DFT results

crystal	symmetry	system	method	remark	result
Mo5Si3	I4/mcm	randomly placed Si vacancies, 6.2 per 100 lattice sites, or 17% of the Si sites	PBEsol	-	closest Si···Si contact 2.41 Å; minimum Si–Mo nearest-neighbor distance 2.46 Å; closest Mo···Mo contact 2.31 Å
TiC	Fm3̄m, No. 225	random substitution of titanium by silicon, defect-to-lattice-site ratio 12.0:100, corresponding to 24% of the titanium positions	PBEsol	-	closest Si···Si contact 2.96 Å; minimum Si–Ti nearest-neighbor distance 2.93 Å; minimum Si–C nearest-neighbor distance 1.99 Å; closest Ti···Ti contact 2.94 Å; minimum Ti–C nearest-neighbor distance 2.09 Å; closest C···C contact 2.78 Å
TaN	Fm3̄m, No. 225	random substitution of tantalum by silicon, defect-to-lattice-site ratio 12.0:100, corresponding to 24% of the tantalum positions	PBEsol	the perfect host distorts too; many defects may have changed form on relaxing	closest Si···Si contact 2.58 Å; minimum Si–Ta nearest-neighbor distance 2.51 Å; minimum Si–N nearest-neighbor distance 1.69 Å; closest Ta···Ta contact 2.67 Å; minimum Ta–N nearest-neighbor distance 2.05 Å; closest N···N contact 2.48 Å
RhSi	Pnma, No. 62	vacancies created by randomly removing Si atoms, defect-to-lattice-site ratio 6.0:100, corresponding to 12% of the silicon positions	PBEsol	a cell changed shape, which a film might not allow	closest Si···Si contact 2.57 Å; minimum Si–Rh nearest-neighbor distance 2.31 Å; closest Rh···Rh contact 2.65 Å